Calculated properties

Compound; Space group; System; Theory; Remark; Result
Ti2GeN (11-20) surface; R-3m, no. 166; t_film = 6.0 Å; r2SCAN+SOC; -; electronic density of states near the Fermi level (within about 0.2 eV) 0.610 states/eV per atom
Zr3RhCo2Ga3 (10-10) surface; P-62m, no. 189; t_film = 12.0 Å; HSEsol; -; electronic density of states near the Fermi level (within about 0.2 eV) 0.516 states/eV per atom
AgCu3; -; (110)-oriented film, ~8 Å slab cut parallel to {100} of the cubic parent structure, with Pt occupying the outermost Ag sites; rev-vdW-DF2; doubtful; electronic density of states near the Fermi level (within about 0.2 eV) 0.301 states/eV per atom
Ni2Cu7 (10-10) surface; P-31m, no. 162; t_film = 3.7 Å; r2SCAN meta-GGA; -; "electronic density of states near the Fermi level (within about 0.2 eV) 0.411 states/eV per atom; spin polarization near the Fermi level -15.97 %; max. atomic spin moment m_s 0.625 Bohr magnetons"
LaZnAl; Imm2; (100) surface, 6.9 Å film; HSE06 hybrid DFT; -; electronic density of states near the Fermi level (within about 0.2 eV) 0.670 states/eV per atom
Mg4AgGa5; P4/mmm; (110) surface, 8.4 Å film; r2SCAN meta-GGA; -; electronic density of states near the Fermi level (within about 0.2 eV) 0.367 states/eV per atom
NbVRu2 (110) surface; P4/mmm, no. 123; t_film = 8.2 Å; HSE06 hybrid DFT; -; electronic density of states near the Fermi level (within about 0.2 eV) 0.635 states/eV per atom
monoclinic Pt3Si (110) surface; -; t_film = 4.5 Å; r2SCAN meta-GGA; -; electronic density of states near the Fermi level (within about 0.2 eV) 0.462 states/eV per atom